Calculated properties

A free-standing 1.65 nm diameter [10-10] nanowire of Os in P63/mmc (72 atoms per repeat) was studied in PBEsol on rescaled r2SCAN geometries (remark: not checked against measurements), where its excess energy over the bulk crystal (0 K) equals 0.887 eV/atom and its excess energy per nominal surface area (0 K) equals 4.19 J/m².

An In atom (bonded to 4 O and 1 H; to 5 O without the defect; 2.06 Å from the defect) at an O vacancy holding one H (charge +1; as H on metal; the missing O was bonded to 1 In, 1 Ga and 2 Zn; nearest metals Zn at 1.8 Å, In at 2.2 Å, Zn at 2.3 Å, Zn at 3.0 Å and Ga at 3.1 Å) in a-InGaZnO₄ (cooling rate 3 K/ps) was studied in DFT (r2SCAN) (remark: not checked against measurements; a learned potential made the glass; without the cell's charged background, about 0.2 eV higher per unit of positive charge; with the core hole its sign may differ), where its initial-state In 1s binding-energy shift (relative to its element's mean in the defect-free film) equals 0.07 eV and its initial-state In 1s binding-energy shift (relative to the same atom without the defect) equals 0.30 eV.

the gas-phase silylation Ru(CH3)Cp(CO)2 + SiH4 → Ru(SiH3)(CH3)(CO)2 + CpH was studied in transition-state theory with Eckart tunneling on ωB97M-V//ωB97X-D3(BJ) (remark: not checked against measurements; part of the path wasn't followed, so the barrier may be higher), where its log10 of the rate constant in cm³ molecule⁻¹ s⁻¹ (100 °C, high-pressure limit) equals -35.9, its log10 of the rate constant in cm³ molecule⁻¹ s⁻¹ (200 °C, high-pressure limit) equals -31.0, its log10 of the rate constant in cm³ molecule⁻¹ s⁻¹ (300 °C, high-pressure limit) equals -27.8 and its log10 of the rate constant in cm³ molecule⁻¹ s⁻¹ (400 °C, high-pressure limit) equals -25.4.

sigma-5 (210)[001] symmetric tilt grain boundary in fcc Ir with Ag impurity (1 solute atom per 0.83 nm²) was studied in DFT (r2SCAN) (remark: not checked against measurements; the fracture surfaces are metastable), where its free-surface segregation energy from a substitutional site in bulk Ir (negative if bound) (solute at its most stable site on either fracture surface) equals -2.42 eV.

Within r2SCAN+rVV10, the reaction 1/2 F2(g) → F(surface) on Mo(110) + 4.8 F/nm² (adsorbed on the bare surface) (0.84 nm^2 surface supercell) (remark: this method missed its lab check) is found to have a mean reaction energy (from zero up to this coverage) of -4.36 eV and a mean reaction energy (from 3.6 per nm² up to this coverage) of -4.34 eV.

Within DFT (r2SCAN), interstitial N in wurtzite GaN in P63mc (charge +1, Cs symmetry, local vibrational mode: the highest of 2, mainly a stretch of N-N) is found to have a harmonic wavenumber of 1509 cm-1, a harmonic wavenumber (¹⁵N in place of ¹⁴N at the defect's N) of 1485 cm-1 and a harmonic wavenumber (¹⁵N in place of ¹⁴N at an N 1.26 Å from the defect's N) of 1484 cm-1.

Within hybrid DFT (HSE06), the gold interstitial in α-quartz SiO₂ (most stable configuration of each charge state) (remark: a doubtful state; not checked against measurements) is found to have a relaxation volume (charge -1, Fermi level at the valence band top) of 50.5 Å³, a relaxation volume (charge -1, Fermi level at the conduction band bottom) of 33.6 Å³, a slope of the formation energy with tensile biaxial strain in the (001) plane (charge -1, Fermi level at the valence band top) of -258 meV/%, a slope of the formation energy with tensile strain under uniaxial stress along [100] (charge -1, Fermi level at the valence band top, minimum over orientations) of -131 meV/% and a slope of the formation energy with tensile strain under uniaxial stress along [100] (charge -1, Fermi level at the valence band top, maximum over orientations) of -117 meV/%.

Within hybrid DFT (HSE06), nitrogen substituting for oxygen in HfO₂ in Pca2₁ (charge 0, spin 1/2, on the O site with 3 Hf at a mean 2.10 Å, about C1 symmetry, nucleus: O with 3 Hf at 2.04 to 2.16 Å, 2.67 Å from the atom with the most spin) (remark: the electron may be partly the host's own) is found to have an isotropic ¹⁷O hyperfine coupling a of -14.7 MHz, an axial ¹⁷O hyperfine coupling b (A∥ = a + 2b) of -7.30 MHz, a quadrupole coupling eQVzz/h of ¹⁷O of 1.86 MHz, a field-gradient asymmetry η of 0.38, a net spin on the atom (in its Voronoi cell) of 0.042 electrons and a net s spin on the atom (in its PAW sphere) of 0.002 electrons.

Within r2SCAN on HSE06 geometries, Al on Si's site next to interstitial Ni in diamond cubic Si in Fd-3m (charge 0, spin 1/2, about Cs symmetry, nucleus: Si with 1 Ni at 2.31 Å, 3 Si at 2.34 to 2.37 Å and 1 Al at 2.56 Å, 2.31 Å from the atom with the most spin, mean of 2 alike) is found to have a net spin on the atom (in its Voronoi cell) of 0.085 electrons.

Within r2SCAN + Boltzmann transport with a constant mean free path, RhSn4 in I41/acd (r2SCAN structure) (remark: this method missed its lab check; the bands' parts of the mean Hall coefficient nearly cancel, so unequal scattering could change even its sign) is found to have an apparent carrier density from the size of the mean Hall coefficient at 295 K of 9.08 ×10²² cm⁻³ and a Hall mobility at 295 K per nm of mean free path of 0.309 cm²/(V s).

gaseous Ti(C5Me5)(OMe)2⁻ (anion of: dimethoxo(pentamethylcyclopentadienyl)titanium) was studied in ωB97M-V//ωB97X-D3(BJ) (remark: a ground state's spin is unsure; more diffuse functions might bind the anion more; the ion is at best metastable), where its ground-state spin multiplicity equals 1.

Within PBE0-D3(BJ)/SMD//B3LYP-D4, the scission of the Si-N bond of Si(NHSiH₃)₂(OH)-NHSiH₃ (a Si3N4 model cluster) by H₂PO₄⁻ in aqueous solution (3 additional explicit water molecules, 1 M etchant, associative pathway, not the lowest path found) (remark: this method missed its lab check; ωB97M-V's Si-N barriers are far below those from measured etch rates) is found to have a Gibbs energy barrier at 25 °C (largest rise from the reactants or any minimum reached first) of 60.5 kJ/mol.